* TaC(001)/m-HfO2(001)/TaC(001) MIM structure, C atom (bonded to 5 Ta at 2.16 to 2.31 Å; in the electrode's outer plane) in a stack: r²SCAN (remark: one small model of the interface) Bader partial charge q of carbon (ground state) -1.79 e
* gas-phase abstraction Ir(acac)(CO)2 + NH2 → Ir(CH3C(O)CHC(CH2)O)(CO)2 + NH3, acac: acetylacetonate: ωB97M-V//ωB97X-D3(BJ) (remark: this method missed its lab check on activation energies) ΔH‡(298 K) relative to separated reactants on the doublet surface 28.1 kJ mol⁻¹
* diamond cubic Si in Fd-3m, Cr on Si's site, charge -1, spin 3/2, about C3v symmetry, nucleus: Si with 4 Si at 2.36 Å, 3.84 Å from the atom with the most spin, mean of 6 alike: PBEsol on HSE06 geometries (remark: the isotropic part lacks core polarization) isotropic part of the ²⁹Si hyperfine tensor -7.35 MHz, ²⁹Si anisotropic hyperfine parameter b (with A∥ = a + 2b) -0.01 MHz
* junction of face-centered cubic iridium (111) with RuAl(110) in the CsCl structure, layers bottom-up, 15:8 surface cells, max. strain 1.7%, close-packed directions parallel: r²SCAN (remark: an idealized interface) areal Bader charge density of the bottom Ir -5.5 e/nm², net charge per unit area of the upper RuAl from Bader analysis 5.5 e/nm²
* amorphous Ga-Zn-O with Ga:Zn = 1:1, O atom (neighbours Ga at 1.86 Å (which has 5 O), Zn at 1.93 Å (4 O), Zn at 1.95 Å (5 O); 3.22 Å from the defect) at an O vacancy (charge +2; the missing O was bonded to 1 Ga and 3 Zn; nearest metals Ga at 2.5 Å, Zn at 2.6 Å, Zn at 2.7 Å, Zn at 2.8 Å and Ga at 3.6 Å): r²SCAN (remark: such values missed their lab check; a learned potential made the glass; includes a lasting rearrangement of the glass) oxygen-17 quadrupolar coupling C_Q -2.81 MHz, η_Q 0.41
* adsorbate-free Si(001)-2×1 with one P atom on the nearest crystallographically similar top site not bonded to the site, reaction PH3(g) → PH2* + H* (dissociative adsorption) at the two atoms of one dimer (bare Si and bare Si), 2.36 nm² surface cell: r2SCAN+rVV10 (remark: not checked against measurements) ΔE_rxn from the separated reactants to the product -2.43 eV
* near-interfacial V_O in an amorphous Al2O3/InGaZnO4 bilayer, both layers amorphous, 0.4 Å into the a-Al2O3 from interface 2: HSE (remark: one site in one model; a metastable level; this method missed its lab check) (+1/0) charge transition level above the VBM of amorphous InGaZnO4 2.49 eV
* Ir(111), with a quarter layer of O in fcc hollows (2×2), C atom (bonded to H, O and 2 C) of intact adsorbed iPrOH, coverage 0.98 per nm²: r2SCAN on r2SCAN+rVV10 geometries ground-state partial charge on C from Bader analysis 0.43 e, final-state Bader charge of C, including the core-hole charge -0.64 e, adsorbate Bader electron gain in the core-hole state (overstates charge transfer) 0.32
* gas-phase dissociative electron attachment e⁻ + MoPhF5 → MoF5⁻ + Ph: r2SCAN-D4//ωB97X-D3(BJ) (remark: not checked against measurements) thermodynamic energy threshold E_thr at 0 K -1.23 eV
* CO adsorbed on N-precovered Rh(111) with 6.0 N atoms per nm², surface cell area 1.01 nm²: RPBE//rev-vdW-DF2 (remark: the same calculation in rev-vdW-DF2 missed its lab check on clean surfaces; the layer has a lower arrangement that the search missed) adsorption energy ΔE_ads (exothermic negative) -1.37 eV, shift in adsorption energy vs. the clean surface (positive if weaker) 0.21 eV
* dissociation of adsorbed H2O into adsorbed OH and H on Mo/Si-terminated tetragonal MoSi2(110): optB88-vdW//rev-vdW-DF2 (remark: not checked against measurements) reaction energy with each species adsorbed separately -0.41 eV
* aqueous reaction H2O2 + H16OSi10 (SMILES O[Si]12[SiH2][SiH]3[SiH2][SiH]([SiH2][SiH]([SiH2]3)[SiH2]1)[SiH2]2) → H2O + H16O2Si10 (SMILES O[Si]12O[SiH2][SiH]3[SiH2][SiH]([SiH2][SiH]([SiH2]3)[SiH2]1)[SiH2]2), purely implicit solvation in pure water, undissociated molecules at 1 M: ωB97M-V/SMD//B3LYP-D4 (remark: checked against only a few measurements) Δ_rG(25 °C) -499.2 kJ mol⁻¹, electronic reaction energy -513.9 kJ mol⁻¹
* a shorted capacitor of tetragonal (P4mm) PbTiO3 (001) between Ni-ended NiAl(001) electrodes, 17 cation planes thick, ending in TiO2, CsCl-type NiAl strained to fit the film, abrupt single-domain model: r2SCAN+rVV10 (remark: not checked against measurements; carriers spilled into the film in r2SCAN+rVV10, so barriers and fields reflect a pinned band edge, not the interface) out-of-plane polarization ratio P_mid-film/P_bulk 79 %
* Ni(tmeda)Cl2 adsorbed on Ni-terminated δ-Ni2Si(100) (axes b < a < c), tmeda: tetramethylethylenediamine: detailed balance with unit sticking on RPBE//rev-vdW-DF2 (remark: the same calculation in rev-vdW-DF2 missed its lab check on binding energies; may be bound too weakly, as this method favours another spin) log10(k_des/s⁻¹) at 200 °C 9.1, log10(k_des/s⁻¹) at 300 °C 10.6, log10(k_des/s⁻¹) at 400 °C 11.6
* p(2×1)-O/Mo(110) (0.5 ML, threefold hollow), intact adsorbed thiophene, surface coverage 0.89 nm⁻²: r2SCAN on r2SCAN+rVV10 geometries post-adsorption work function φ 4.36 eV
* low-density amorphous InGaZnO4 (4.75 g/cm³), O atom (bonded to 1 In and 3 Zn at 1.92 to 2.27 Å), pristine, quenched model 4: LAK on r2SCAN geometries (remark: such values missed their lab check; a learned potential made the glass) oxygen-17 quadrupolar coupling C_Q -0.47 MHz
* a free-standing (211) film of 5 cation layers cut from antipolar orthorhombic (Pbca) HfO2, indexed on a 10.0 × 5.2 × 5.0 Å cell, at +1.5% biaxial strain, bare: r2SCAN+rVV10 (remark: not checked against measurements) γ_surf (mean of both faces, relative to the equally strained crystal) 1.70 J m⁻², excess energy over the strain-free bulk monoclinic polymorph (P21/c) 533.4 meV per cation, E_bulk(parent crystal, same strain) − E_bulk(monoclinic P21/c, unstrained) 43.6 meV per cation, abs(E_vac(top face) − E_vac(bottom face)) 0.00 eV
* dissociative electron attachment to gas-phase VOBr2 yielding O⁻ and VBr2: ωB97M-V//ωB97X-D3(BJ) (remark: not checked against measurements; unsure, as CCSD(T) disagrees) thermodynamic energy threshold E_thr at 0 K 3.97 eV
* gas-phase ion-pair formation e⁻ + InH2(NMe2) → InH2⁺ + NMe2⁻ + e⁻: PBE0-D3(BJ)//ωB97X-D3(BJ) (remark: not checked against measurements) thermodynamic energy threshold E_thr at 0 K 8.87 eV
* amorphous mixed oxide of indium, gallium and zinc in the atomic proportions 10:1:1, O atom (bonded to 3 In and 1 Ga; 3.47 Å from the defect) at interstitial H (charge -1; as H on metal; nearest metals In at 1.8 Å, In at 2.1 Å, In at 2.9 Å, In at 2.9 Å and In at 3.2 Å): r²SCAN (remark: not checked against measurements; a learned potential made the glass; usually not the lowest form at this charge; without the cell's charged background, about 0.2 eV higher per unit of positive charge; with the core hole its sign may differ) O 1s binding energy shift without final-state effects, relative to the O average in the defect-free film 0.34 eV, initial-state ΔBE(O 1s) vs. the same atom without the defect 0.32 eV
* gaseous Ru(NH2)2⁺, doublet, cation of: diamidoruthenium: r2SCAN-D4//ωB97X-D3(BJ) E_el(quartet) − E_el(doublet) 0.10 eV
* amorphous HfO2 layer between (001)-oriented TiN electrodes with an additional 5.2 oxygen atoms per square nanometre, N atom (bonded to 1 Si at 1.74 Å and 3 Ti at 2.03 to 2.11 Å; bonded to the added Si; in the electrode's outer plane) at Si on Ti's site (0.9 Å outside the electrode's outer plane) in a stack: LAK ΔSCF on r2SCAN geometries (remark: atoms' shifts narrowly missed their lab check; one small model of the interface; the stack has a lower, rebuilt form; includes a wider rearrangement of the stack; atoms move off their sites) N 1s BE (vs. E_F, calibrated to one measured line) 396.12 eV, N 1s core-level shift relative to the mean binding energy inside the defect-free electrode -1.12 eV
* amorphous ZrO2 on amorphous Al2O3, O atom (bonded to 1 Al at 1.81 Å and 2 Zr at 2.12 to 2.14 Å; 0.1 Å into the amorphous Al2O3 from the interface) in a stack: HSE (remark: one small model of the interface) ground-state IAO charge of O -0.85 e
* a-WO3 (4.1 OH/nm², model of W native oxide) vs. a-SiO2 (4.1 OH/nm²), initial uptake of Mo(C6H6)2 with no inhibitor, under 10 Pa of precursor: transition-state theory on optB88-vdW//r2SCAN+rVV10 (no better than guessing on published processes) (remark: r2SCAN+rVV10 missed its lab check on sticking probabilities; first steps on ideal surfaces, not a film's selectivity; one patch of a glass that a learned potential made; the limits are for a further step that takes 1 s or no time; the slab has a lower form; this approach missed its lab check on selectivity; uptake on SiO2 may be too low; uptake on oxidised W is rough) lower limit of log10 of the uptake rate on oxidised W over that on SiO2 at 150 °C 0.0, lower limit of log10 of the uptake rate on oxidised W over that on SiO2 at 250 °C 0.2, lower limit of log10 of the uptake rate on oxidised W over that on SiO2 at 350 °C 0.2, log10 of the oxidized-W/SiO2 uptake rate ratio, upper limit, at 150 °C 3.4, log10 of the oxidized-W/SiO2 uptake rate ratio, upper limit, at 250 °C 5.9, log10 of the oxidized-W/SiO2 uptake rate ratio, upper limit, at 350 °C 7.3
* clean Ru(0001) surface, reaction Hf(OiPr)4 → C12H27HfO4* + H* (by C-H scission; Hf(OiPr)4 = tetraisopropoxohafnium) at a full inhibitor layer of aniline (bound by aniline → C6H6N* + ½ H2; 1.9 per nm²), 1.57 nm² supercell: rev-vdW-DF2//r2SCAN+rVV10 (remark: not checked against measurements; an unconfirmed saddle) energy of the transition state with respect to the separated reactants -0.66 eV, activation barrier relative to the adsorbed state 0.94 eV, ΔE_TS, inhibited minus uninhibited surface, each at its best site 1.39 eV
* MgO in Fm-3m, Li on Mg's site, in its lowest form at each charge: HSE (remark: the supercell may bias an open shell's anisotropy; not checked against measurements) lowest eigenvalue of the elastic dipole tensor in charge state +1, with the Fermi level at the VBM (positive for lattice expansion) -0.2 eV, elastic dipole tensor, middle principal component, q = +1, E_F at VBM, positive if the defect expands the lattice -0.2 eV, largest eigenvalue of the defect force-dipole tensor at charge +1, with the Fermi level at the valence band edge (positive when the defect expands the lattice) 5.5 eV
* 4H-SiC, nearest-neighbor V_C–F_C pair, 4H structure, net charge +1, on one carbon site having 4 silicon atoms 1.89 Å away and another having 4 between 1.88 and 1.90 Å away: r²SCAN Bader partial charge q on one silicon atom lying 1.6 Å from the defect center 1.97 e, Bader partial charge q on one silicon atom lying 2.2 Å from the defect center 2.48 e, average net Bader charge of 2 silicon atoms at a distance of 2.5 Å from the defect centre 2.02 e, average Bader charge of 2 C atoms 2.7 Å from the defect center (lower-valued of 2 types at that distance) -2.76 e, mean net Bader charge of 2 carbon atoms located 2.7 Å from the center of the defect (algebraically higher of 2 site types there) -2.70 e, average net Bader charge of 2 silicon atoms at a distance of 3.0 Å from the defect centre 2.08 e
* Ta3N5 in Cmcm, #63, Sb_Ta, 8f Wyckoff site, 6 N neighbours at a mean 2.09 Å, elemental reservoirs: HSE (remark: a hybrid suits this metal reservoir poorly; not checked against measurements) formation energy with the Fermi level at midgap 5.39 eV, energetically most favorable charge state, Fermi level halfway between VBM and CBM 0.00 e, E_f(q = 0, E_F = E_VBM) 5.39 eV
* amorphous In-Ga-O with In:Ga = 1:2, O atom (bonded to 1 In and 2 Ga; 3.05 Å from the defect) at an O vacancy (charge 0; the missing O was bonded to 4 Ga; nearest metals Ga at 1.8 Å, Ga at 2.1 Å, Ga at 2.3 Å, Ga at 2.3 Å and Ga at 3.2 Å): LAK on r2SCAN geometries (remark: such values missed their lab check; a learned potential made the glass) oxygen-17 quadrupolar coupling C_Q 5.27 MHz
* a free-standing (011) film of 8 cation layers cut from polar orthorhombic (Pca21) Hf0.5Zr0.5O2, polar axis c, Hf and Zr in alternate planes, with 2 × (F⁻ added on the positive face and O replaced by F on the negative face) per 37 Å² cell, faces named by its polarization as cut: one-shot HSE06 on r2SCAN+rVV10 orbitals and geometries (remark: not checked against measurements; the film left that phase as it relaxed, and what it became depends on the search) excess energy normalised to surface area, averaged over both sides, taking the crystal and free HF and H2O at 0 K as zero 0.642 J m⁻², E − E_ref (ref.: bulk monoclinic P21/c with isolated HF and H2O at 0 K) 253.9 meV per cation
* clean NiO(100), etch step CF4(g) → CF3 (on 1 Ni and 1 O) + F (on 1 Ni) (CF4 breaking its C-F bond), 1.38 nm² surface cell: HSE06-D3(BJ)//r2SCAN+rVV10 (remark: not checked against measurements; its electronic state is in doubt; no Hubbard U) E_a from the adsorbed state 3.50 eV, E_TS − E_separated reactants 3.30 eV, reverse activation energy 3.34 eV, E_a,overall (largest rise from any state to a later one) 3.56 eV
* single-layer h-BN (no substrate) with Ge_B next to V_N: HSE ground-state charge for electron chemical potential at midgap 0.00 e, upper limit of the stable charge-state range 1 e, minimum stable defect charge q_min -1 e